Simulation summary

Sc at a Σ = 19 (116)[1-10] symmetric tilt GB in body-centred cubic Mo, 1 solute atom per 0.61 nm² by PBEsol (remark: the same calculation in r2SCAN missed its lab check) → ΔE_seg for the most stable segregation site, bulk Mo substitutional reference (negative = attractive) -1.25 eV